gas-phase reaction Mo(CO)5 + Si(OH)(OSiH3)3 → MoH(OSi(OSiH3)3)(CO)5, second reactant: a molecular model of a lone silanol; surface modeled: silica; r²SCAN-D4//ωB97X-D3(BJ) (remark: not checked against measurements; the path may end in a higher isomer of the product); enthalpy of reaction at 298 K: -11.9 kJ/mol
non-crystalline GeS2, one Ne atom; transition-state theory on rev-vdW-DF2 on r²SCAN+rVV10 geometries (remark: not checked against measurements; a learned potential made the glass; uncertain by an order of magnitude or more; a real film may be far more permeable; in some cells the top is approximate, as no saddle converged, or the barrier is only a lower bound for its path); lg P at 25 °C (permeability P in mol/(m·s·Pa), dilute permeant, median over 5 cells): -18.4; lg P at 200 °C (permeability P in mol/(m·s·Pa), dilute permeant, median over 5 cells): -16.5; lg P at 400 °C (permeability P in mol/(m·s·Pa), dilute permeant, median over 5 cells): -15.5
amorphous Ga2O3, reaction Ga-O + HF → Ga-F + H-O of one molecule with one Ga-O bond, at one 1.84 Å bond picked as typical, with the attacked Ga bonded to 5 O, and the leaving O to 3 Ga at angles of 99° and 129° to the bond; transition-state theory on r²SCAN+rVV10 (remark: not checked against measurements; a learned potential made the glass; other bonds change too; the search is unsure in glasses with a metal; the attacked bond doesn't fully break; no tunnelling or back reaction); log10 rate coefficient (s⁻¹, molecule already at the bond, 400 °C): 2.2; log₁₀ k_eff (effective rate per bond in s⁻¹, equilibrium with 1 bar gas, 400 °C): 0.4; log10 rate coefficient (s⁻¹, molecule already at the bond, 900 °C): 6.7; log₁₀ k_eff (effective rate per bond in s⁻¹, equilibrium with 1 bar gas, 900 °C): 2.6
the first intermediate in the aqueous oxidation of the Si-Sn bond of SiH2(OH)-SnH3 (a cluster model of SiGeSn) by H2O2, 3 further explicit waters, etchant at 1 mol/L, multistep oxidation; at this point: adduct; B3LYP-D4/C-PCM; r(Si–Sn_leaving): 2.637 Å
HCl-induced cleavage of the In-O bond in the In(OH)2(H2O)-OZn(OH)(H2O)2 cluster model of an In, Ga, Zn or Sn oxide (e.g. IGZO or ITO), in aqueous solution, 3 additional explicit water molecules, 1 M preassociated etchant, incoming ligand binds to the metal first; ωB97M-V/SMD//B3LYP-D4 (remark: this method missed its lab check; includes the metal's uptake of water; the metal may hold too few waters; forms with a further bridge, which can be much lower, were left out); reactant-complex free energy at 25 °C, referenced to the free reactants: -78.3 kJ/mol; G(TS1) − G(separated reactants) for In–Cl formation at 25 °C: -60.1 kJ/mol; relative free energy of the pre-cleavage intermediate carrying a new non-aqua ligand on the metal (25 °C, sum of isolated reactants set to zero): -85.4 kJ/mol; Gibbs energy of the In–O cleavage transition state (TS2) at 25 °C measured from the reactants at infinite separation: -51.1 kJ/mol; relative Gibbs energy of the post-reaction complex (25 °C, separated reactants as zero): -68.9 kJ/mol
β-Si3N4(0001) at a coverage of 6.0 F nm⁻² plus 6.0 NH nm⁻², ligand transfer F* + AlCl3 → Cl* + AlFCl2, which hands Cl to a top Si atom (originally bonded to 3 N and 1 F), A = 1.50 nm² per surface cell; r²SCAN+rVV10 (remark: not checked against measurements); energy of adsorption before the reaction step (negative if bound): -1.05 eV; ΔE (separated reactants → separated products): 0.42 eV; energy of the adsorbed products relative to the separated reactants, before desorption: -0.72 eV; product desorption energy: 1.14 eV
electron-induced ion-pair dissociation of gaseous TaCl5(PH3) into PH3⁺ and TaCl5⁻; CCSD(T)//ωB97X-D3(BJ) (remark: not checked against measurements); thermochemical threshold at 0 K: 7.86 eV
H2O2* → 2 OH* step on Mo(110) bearing an adlayer of 2.9 (CH3)3CN/nm², lateral cell area: 1.75 nm²; harmonic transition-state theory on r²SCAN+rVV10//rev-vdW-DF2 (remark: the same calculation in rev-vdW-DF2 missed its lab check on clean surfaces' barriers; no saddle, as the path falls straight to the products; may be too fast, as any rise to the separated fragments isn't counted; a reactant or product has no intact minimum); log10(k_rev/s⁻¹) at 300 °C, per site at unit coverages: -36.9
amorphous In-Ga-Zn-O (In:Ga:Zn = 3:1:2), In atom (neighbours O at 2.11, 2.13, 2.16, 2.22, 2.33 and 2.39 Å; nearest metal Ga at 2.90 Å; 3.64 Å from the defect) at an O vacancy (charge +2; the missing O was bonded to 1 In, 2 Ga and 1 Zn; nearest metals Zn at 2.2 Å, Ga at 2.3 Å, Ga at 2.4 Å, In at 2.5 Å and Zn at 3.4 Å); HSE06 ΔSCF on r²SCAN geometries (remark: not checked against measurements; a learned potential made the glass; without the cell's charged background, about 0.2 eV higher per unit of positive charge); In 3d chemical shift in binding energy, referenced to the average of all In sites in the defect-free film: 0.15 eV
Zn substituted for one Ta atom 0.9 Å beneath the N-terminated (10-11) surface of ε-TaN; rev-vdW-DF2; Δz of Zn from the topmost clean-surface atoms (positive outward): -1.11 Å; displacement Δr of Zn from its nominal lattice site: 0.29 Å; distance between Zn and the closest N atom: 2.05 Å; distance between Zn and the closest Ta atom: 2.68 Å; atoms-in-molecules (AIM) charge of zinc: 0.42 e; largest atomic displacement in the host lattice: 1.15 Å
Se on Si's site near the interface of pseudomorphic Si0.75Ge0.25 on Si(001), Δz = 2.0 Å into Si from interface 1, site with coordination 4 (all Si); TASK (remark: one site in one model; the same calculation in HSE06 missed its lab check); thermodynamic charge transition level ε(+2/+1) referenced to the Si0.75Ge0.25 valence band maximum: 0.12 eV; thermodynamic charge transition level ε(+1/0) referenced to the Si0.75Ge0.25 valence band maximum: 0.52 eV
amorphous InGaO_x (In/Ga = 1/5), O atom (neighbours Ga at 1.85 Å (which has 4 O), Ga at 1.91 Å (4 O), Ga at 1.96 Å (4 O); 2.23 Å from the defect) at an O vacancy (charge +2; the missing O was bonded to 3 Ga; nearest metals Ga at 1.8 Å, Ga at 2.3 Å, Ga at 2.4 Å, Ga at 2.5 Å and In at 3.5 Å), broadening = 1 eV, energy calibrated to expt. ZnO peak; LAK with a full core hole on r²SCAN geometries (remark: such values missed their lab check; a learned potential made the glass); O K-edge absorption onset at a cross section of 0.25 Mb: 532.93 eV; centroid energy of the O K-edge absorption spectrum between 528 and 548 eV: 538.53 eV; energy position of peak 1 of 2 in the O K-edge X-ray absorption near-edge structure: 534.2 eV; O K-edge XAS peak position (peak 2 of 2): 539.9 eV
RuAl (space group Pm-3m), randomly placed Ru atoms on Al sites, 2.8 per 100 lattice sites, or 6% of the Al sites, begun with parallel moments; PBEsol; N(EF): 0.79 states/(eV atom)
amorphous InZnO_x (In/Zn = 1/1), O atom (bonded to 3 In and 1 Zn at 2.00 to 2.25 Å), no defects, quench #5; r2SCAN (remark: such values missed their lab check; a learned potential made the glass); oxygen-17 quadrupolar coupling C_Q: -2.69 MHz; quadrupole asymmetry parameter η: 0.30
bare MgO(100), gain peak (mostly the antisymmetric C-H stretch of CH3 bonded to Si) in the infrared difference spectrum (after less before, reacting groups only, field normal to the surface, 20 cm-1 line width) of the step SiMe3(NMe2) → SiMe3* + NMe2*, 1.4 nm² cell; r²SCAN+rVV10 (remark: not checked against measurements; the product may have lower forms); ΔIIR gained per cell (equal-height single line): 4.2 km/mol
the reaction SiF2I2* → SiF2I* + I* on Si-terminated ZrSi2(021) (axes c < a < b); rev-vdW-DF2 (remark: the saddle has no imaginary mode on a rigid slab; the saddle is mainly another motion than the bond's breaking); transition-state Si–I bond length for the bond being broken: 2.56 Å; net QTAIM charge on the adsorbate in the transition state: -0.13 e; change in forward activation energy on including zero-point energy: -0.01 eV
titanium monosilicide (space group Pnma, no. 62), iridium dopant on a titanium site, element-rich limits at μi = μi(pure element) or where a vacancy formation energy reaches zero, other compounds neglected; RPBE on r²SCAN geometries (remark: not checked against measurements); solution energy of Ir under Ti-rich conditions, relative to bulk Ir: 1.68 eV; solution energy of Ir under Si-rich conditions, relative to bulk Ir: 0.20 eV
α-AlF3(01-12) with a single AlF3 ad-unit, reaction Al(CF3COO)* + 2 F* → AlF2(CF3COO)(g) at the added Al atom (originally bonded to 5 F), A = 1.92 nm² per surface cell; r²SCAN+rVV10 (remark: not checked against measurements; a state may be metastable); etch product desorption energy: 3.47 eV
amorphous GaZnO_x (Ga/Zn = 5/1), O atom (bonded to 3 Ga; 3.23 Å from the defect) at interstitial H (charge +1; as a hydroxyl; nearest metals Ga at 2.4 Å, Ga at 2.4 Å, Ga at 2.4 Å, Ga at 2.5 Å and Ga at 2.9 Å); LAK on r²SCAN geometries (remark: such values missed their lab check; a learned potential made the glass); oxygen-17 quadrupolar coupling C_Q: 5.37 MHz
hydrogen loss from adsorbed HCOOH (HCOOH* → HCOO* + H*) on the Ru(0001) slab carrying 1.9 preadsorbed C5H4Me groups per nm², lateral cell area: 1.59 nm²; harmonic transition-state theory on RPBE//rev-vdW-DF2 (remark: any barrier to entering the layer is left out); log10 of the unblocked reaction probability per gas-surface encounter at 300 °C (no blocking by the layer): -3.9
Pd diffusion along the Σ11 symmetric tilt grain boundary of fcc Cu with boundary plane (113) and tilt axis [1-10]; RPBE (remark: the same calculation in r2SCAN missed its lab check); total activation energy for diffusion along [1-10]: 1.20 eV; total activation energy for diffusion along [33-2]: 1.60 eV; activation energy in the easiest direction minus the bulk value: -0.62 eV; lowest grain-boundary diffusion activation energy relative to bulk, including the segregation energy: -0.72 eV
reaction Rh(acac)(CO)2* + O* → Rh(acac)(CO)* + CO2* on Rh(100), acac: acetylacetonate; optB88-vdW//rev-vdW-DF2 (remark: the same calculation in rev-vdW-DF2 missed its lab check); activation energy relative to the separately adsorbed reactants: 1.60 eV
GaN in the flat-layer P6_3/mmc-type hexagonal structure (planarity imposed), with Li on 12.5% and Si on 25% of cation sites, zero stress, one Ga30Si12Li6N48 special quasirandom structure (SQS); r²SCAN+rVV10; average Bader charge per Ga atom: 1.71 e; average Bader charge per Li atom: 0.88 e; average Bader charge per Si atom: 3.13 e; average Bader charge per N atom: -1.96 e
Ta substituting for Cu at the Σ5 (310)[001] symmetric tilt grain boundary in θ-CuAl2, GB solute coverage = 1.1 atoms nm⁻²; r²SCAN + Landauer transport (remark: this method missed its lab check on pure metals' clean boundaries; may include another fault beside the boundary; a lower, rearranged form isn't counted; may not be converged); excess specific resistance relative to the clean boundary: 0.286 fΩ m²; areal resistance: 0.789 fΩ m²; average electron reflection coefficient: 42.2 %; ballistic Landauer conductance per unit area: 0.5351 ×10¹⁵ S/m²
first intermediate of Si–Ge bond scission in SiF3-Ge(GeH3)3 (SiGe cluster model) by aqueous OH⁻, 3 further explicit waters, etchant at 1 mol/L, associative path; at this point: adduct; ωB97M-V/SMD//B3LYP-D4; WBI(Si–Ge_leaving): 0.82; charge of the central Si in Knizia's intrinsic atomic orbital scheme: 1.72 e; net atomic charge of the leaving Ge from IAO population analysis: -0.24 e; Wiberg bond order of the new Si–O bond: 0.70
dissociation of adsorbed Si3H8 into SiH3SiH2SiH2* and H* on Si-terminated TaSi2(10-12) bearing 7.9 CH3O per nm², lateral cell area: 1.53 nm²; harmonic transition-state theory on optB88-vdW//rev-vdW-DF2 (remark: the same calculation in rev-vdW-DF2 missed its lab check on clean surfaces' barriers; the layer has a lower arrangement that the search missed; the surface itself rearranges; counts from the reactant's rearranged layer; the top may be too high, as its layer is in a higher form than the reactant's; the search may have missed a lower arrangement of the layer; may include a further rebuilding of the surface; getting through the layer probably has a higher barrier); log10 of the unblocked reaction probability per gas-surface encounter at 300 °C (no blocking by the layer): -13.4
GaN in the flat-layer P6_3/mmc-type hexagonal structure (planarity imposed), with Mg on 12.5% and Ge on 12.5% of cation sites, zero stress, one Ga36Mg6Ge6N48 special quasirandom structure (SQS); r²SCAN+rVV10 (remark: not checked against measurements); lattice constant a: 3.332 Å; c: 4.603 Å
a 5-atom Ti cluster on bare CoSi2(111), ending in a Si-Co-Si trilayer, unreacted with the surface; r²SCAN+rVV10 (remark: this method missed its lab check; a larger cell may hold a lower, longer shape; the flat form may be barely stable, or a saddle; the flat form isn't level); E_upright/heaped − E_flat: 2.84 eV
Si(100)-(2×1), with one H on each dimer atom, after adding 5.1 HF per nm², one impact of a neutral 25 eV Ar atom, θ = 0°, aim point 0.1 Å from the topmost Si atom, impact parameters 1.17 Å to H at 1.0 Å above the top and 1.29 Å to H at 0.5 Å above the top, T = 0 K, at peak force on the projectile; r²SCAN+rVV10 on r²SCAN geometries (remark: not checked against measurements; one trajectory, not a mean); P.E. w.r.t. the resting slab and a non-interacting projectile: 11.77 eV
sphalerite-type AlN with Li and P occupying 16.7% and 16.7% of the cation sublattice, respectively, zero stress, one Al32Li8P8N48 special quasirandom structure (SQS); HSE06 on r²SCAN+rVV10 geometries (remark: not checked against measurements); VBM relative to wurtzite, aligned at the anions: -0.74 eV; CBM relative to wurtzite CBM (aligned at the anions): 0.45 eV
Sb-doped InGaZnO4 (R3m, 11.1% of Zn sites substituted, 1.4×10²¹ cm⁻³), non-SOC calculation, crystal with distinct Ga and Zn layers, ordered array of charge-neutral dopants, local symmetry Cs, undoped lattice constants from r2SCAN; HSE06 on r²SCAN geometries (remark: not checked against measurements; another form is close in energy, and other methods may prefer it); Fermi-surface band velocity as a fraction of the undoped band's, corrected for folding by the dopant superlattice: 0.93; Fermi-surface spectral weight of the unfolded band: 82 %; relative Sb weight in the band's Fermi-surface states: 3.7 %; site-projected band weight at the Fermi surface (replaced atom, before doping): 0.9 %
t-ZrO2 (001) slab in vacuum (P42/nmc, 4 cation layers), indexed in a 3.6 × 3.6 × 5.2 Å basis, double-sided H2O adsorption, 2 per side per 26 Å² cell; HSE06 on r²SCAN+rVV10 geometries (remark: the same calculation in r2SCAN+rVV10 missed its lab check; it may have no barrier to the lower form; only metastable); surface energy (mean of both faces, relative to the crystal and free H2O at 0 K): 0.17 J m-2; integral adsorption energy per H2O, starting from the uncovered film (negative for exothermic uptake): -0.876 eV